{"formula": "the reaction MoO(NH)(OH)* + H* → MoO(NH)* + H2O* on Mo/N-terminated β-Mo2N(001)", "xc": "rev-vdW-DF2", "remark": "this method missed its lab check", "activation barrier from the separately adsorbed reactants [eV]": 1.32}
{"formula": "reaction NH* + O* → OH* + N* on Si-terminated CoSi2(111) precovered with 5.4 SiCl per nm²", "case": "simulation cell of 1.12 nm² in the surface plane", "xc": "rev-vdW-DF2", "remark": "this method missed its lab check on clean surfaces' barriers; a lower minimum lies just before the saddle; only an estimate, as no saddle converged; the top lies below the separated reactants or products", "activation barrier from the separately adsorbed reactants [eV]": 0.34}
{"formula": "elementary step AlH(CH3)2Br* + ScBr2* → AlH(CH3)Br* + Sc(CH3)Br2* on Al/Sc-terminated Al3Sc(111)", "xc": "RPBE//rev-vdW-DF2", "remark": "the saddle is only one stage's, and another may be higher; DFT didn't follow the whole path", "activation barrier from the separately adsorbed reactants [eV]": 0.90}
{"formula": "the reaction Cu(Cp)* + H* → Cu* + CpH* on Cu(111)", "xc": "r2SCAN+rVV10//rev-vdW-DF2", "remark": "the same calculation in rev-vdW-DF2 missed its lab check; only an estimate, as no saddle converged", "activation barrier from the separately adsorbed reactants [eV]": 1.39}
{"formula": "surface reaction between MoOF4* and BH2* giving MoOF3* and BH2F* on molybdenum (110)", "xc": "rev-vdW-DF2", "remark": "this method missed its lab check", "activation barrier from the separately adsorbed reactants [eV]": 0.91}
{"formula": "surface reaction Ti(CH3)I3* + H* → TiI3* + CH4* on the Al-terminated Al3Ti(110) surface", "xc": "optB88-vdW//rev-vdW-DF2", "remark": "the same calculation in rev-vdW-DF2 missed its lab check; a lower path, on which other bonds change too, may exist", "activation barrier from the separately adsorbed reactants [eV]": 1.20}
{"formula": "surface reaction between Al(CH3)3Cl* and Rh(CO)2* giving Al(CH3)2Cl* and Rh(CH3)(CO)2* on rhodium (111)", "xc": "rev-vdW-DF2", "remark": "this method missed its lab check; a pose with a barely broken bond is lower; the barrier may be too low, as DFT didn't follow the whole path; only an estimate, as no saddle converged", "activation barrier from the separately adsorbed reactants [eV]": 0.19}
{"formula": "Langmuir–Hinshelwood step H2O* + Cl* → HCl* + OH* on the Si termination of RhSi(011) (structure type MnP, lattice constants b < a < c)", "xc": "RPBE//rev-vdW-DF2", "remark": "a lower minimum lies just before the saddle", "activation barrier from the separately adsorbed reactants [eV]": 0.57}
{"formula": "Ru(CH2CHCHCH2)* + O* -> Ru(CH2CHCHCH)* + OH* on Ru (10-11)", "xc": "r2SCAN+rVV10//rev-vdW-DF2", "remark": "the same calculation in rev-vdW-DF2 missed its lab check", "activation barrier from the separately adsorbed reactants [eV]": 1.44}
{"formula": "Al(C2H5)* + H* → Al* + C2H6* on Al/Ni-terminated NiAl(110)", "xc": "RPBE//rev-vdW-DF2", "activation barrier from the separately adsorbed reactants [eV]": 1.83}
{"formula": "Si2H6_ads + Cl_ads → SiH3SiH2_ads + HCl_ads over PtSi(011) with Si termination (cell axes b < a < c)", "xc": "optB88-vdW//rev-vdW-DF2", "remark": "the same calculation in rev-vdW-DF2 missed its lab check; only an estimate, as no saddle converged", "activation barrier from the separately adsorbed reactants [eV]": 0.82}
{"formula": "surface reaction Ni(CH2CHCH2)2* + H* ⟶ Ni(CH2CHCH2)* + CH3CHCH2* on the Ni/Si-terminated NiSi(111) slab", "xc": "RPBE//rev-vdW-DF2", "remark": "a much lower path may exist", "activation barrier from the separately adsorbed reactants [eV]": 1.68}
{"formula": "the reaction WO2Cl2* + SiI3* → WO2Cl* + SiClI3* on Si-terminated tetragonal WSi2(112)", "xc": "RPBE//rev-vdW-DF2", "remark": "only an estimate, as no saddle converged; further bonds break past the saddle", "activation barrier from the separately adsorbed reactants [eV]": 1.53}
{"formula": "reaction MoO2Br2* + Si* → MoO2Br* + SiBr* on Si-terminated tetragonal MoSi2(112) precovered with 12.1 O per nm²", "case": "simulation cell of 1.24 nm² in the surface plane", "xc": "rev-vdW-DF2", "remark": "this method missed its lab check on clean surfaces' barriers; the surface itself rearranges; the layer rearranges into a higher form than its reference, and a lower one may exist; it may split as it lands; the layer has a lower arrangement that the search missed; the barrier may be too high, as the path starts above the reactants' lowest state; the saddle has no imaginary mode on a rigid slab; may include a further rebuilding of the surface", "activation barrier from the separately adsorbed reactants [eV]": 2.78}
{"formula": "reaction hfac* + O* → CF3C(O)CC(CF3)O* + OH* on Ir(111)", "case": "hfac: hexafluoroacetylacetonate", "xc": "r2SCAN+rVV10//rev-vdW-DF2", "remark": "the same calculation in rev-vdW-DF2 missed its lab check", "activation barrier from the separately adsorbed reactants [eV]": 1.37}
{"formula": "NH3* + O* -> NH2* + OH* on W (110)", "xc": "rev-vdW-DF2", "remark": "this method missed its lab check; a lower minimum lies just before the saddle", "activation barrier from the separately adsorbed reactants [eV]": 0.99}
{"formula": "the reaction Al(CH3)* + H* → Al* + CH4* on Al/Ir-terminated IrAl(110)", "xc": "rev-vdW-DF2", "remark": "this method missed its lab check", "activation barrier from the separately adsorbed reactants [eV]": 1.97}
{"formula": "the reaction Pt(MeCp)* + H* → Pt* + MeCpH* on Pt(111)", "case": "MeCpH: 1-methylcyclopentadiene", "xc": "r2SCAN+rVV10//rev-vdW-DF2", "remark": "the same calculation in rev-vdW-DF2 missed its lab check", "activation barrier from the separately adsorbed reactants [eV]": 1.10}
{"formula": "elementary step Al(CH3)2* + RhCl(CO)2* → Al(CH3)2Cl* + Rh(CO)2* on Al/Rh-terminated RhAl(110)", "xc": "RPBE//rev-vdW-DF2", "activation barrier from the separately adsorbed reactants [eV]": 0.13}
{"formula": "Co(CH2CHCH2)(CO)3* + O* -> Co(CH2CHCH)(CO)3* + OH* on Co (0001)", "xc": "r2SCAN+rVV10//rev-vdW-DF2", "remark": "the same calculation in rev-vdW-DF2 missed its lab check; its magnetic state may differ from rev-vdW-DF2's", "activation barrier from the separately adsorbed reactants [eV]": 0.91}
{"formula": "step in which adsorbed AlH(CH3)2 and adsorbed RuF5 react to give adsorbed AlH(CH3)2F and adsorbed RuF4 on Al-terminated RuAl(100)", "xc": "optB88-vdW//rev-vdW-DF2", "remark": "the same calculation in rev-vdW-DF2 missed its lab check", "activation barrier from the separately adsorbed reactants [eV]": 0.51}
{"formula": "step in which adsorbed TaI5 and adsorbed AlI2 react to give adsorbed TaI4 and adsorbed AlI3 on Al-terminated Al3Ta(110)", "xc": "rev-vdW-DF2", "remark": "this method missed its lab check; the top lies below the separated reactants or products", "activation barrier from the separately adsorbed reactants [eV]": -0.11}
{"formula": "reaction Ru(acac)2* + H* → Ru(acac)* + Hacac* on Ru/Si-terminated CsCl-type RuSi(110)", "case": "Hacac: acetylacetone (enol), acac: acetylacetonate", "xc": "rev-vdW-DF2", "remark": "this method missed its lab check; the surface itself rearranges; the barrier may be too low, as DFT didn't follow the whole path; DFT didn't follow the whole path", "activation barrier from the separately adsorbed reactants [eV]": 1.30}
{"formula": "the reaction MoOCl4* + Si* → MoOCl3* + SiCl* on Si-terminated Mo5Si3(110)", "xc": "rev-vdW-DF2", "remark": "this method missed its lab check", "activation barrier from the separately adsorbed reactants [eV]": 1.01}
{"formula": "reaction H2O* + O* → 2 OH* on Si-terminated IrSi(011) (axes b < a < c)", "xc": "RPBE//rev-vdW-DF2", "activation barrier from the separately adsorbed reactants [eV]": 0.02}
{"formula": "surface reaction TaF5(ads) + H(ads) → TaF4(ads) + HF(ads) on N-terminated ε-TaN(10-11)", "xc": "optB88-vdW//rev-vdW-DF2", "remark": "the same calculation in rev-vdW-DF2 missed its lab check; a lower path, on which other bonds change too, may exist; only an estimate, as no saddle converged; a reactant or product has no intact minimum", "activation barrier from the separately adsorbed reactants [eV]": 3.04}
{"formula": "reaction NH3* + Br* → NH2* + HBr* on Si-terminated C54-TiSi2(111)", "xc": "r2SCAN+rVV10//rev-vdW-DF2", "remark": "the same calculation in rev-vdW-DF2 missed its lab check", "activation barrier from the separately adsorbed reactants [eV]": 1.22}